First-principles data

Calculations on a zero-bias junction of FE Hf0.5Zr0.5O2(001) (Pca2_1) with Ta-terminated TaN(111) on both sides (8 cation planes thick, ordered alloy, rock-salt TaN strained to fit the film, abrupt single-domain model, polarization counted from cubic fluorite, with 1/2 F added for each outermost cation at its top interface, polarized toward the top interface, at the interface that the polarization points toward) with r²SCAN+rVV10 (remark: not checked against measurements; an electrode reconstructed; the film reconstructed here) yield an areal density of contacts from the film's O to the electrode's Ta of 11.4 per nm², a shortest length of contacts from the film's O to the electrode's Ta of 1.98 Å, a mean length of contacts from the film's O to the electrode's Ta of 2.08 Å, an areal density of contacts from the film's F to the electrode's Ta of 3.8 per nm², a shortest length of contacts from the film's F to the electrode's Ta of 2.26 Å and a mean length of contacts from the film's F to the electrode's Ta of 2.32 Å.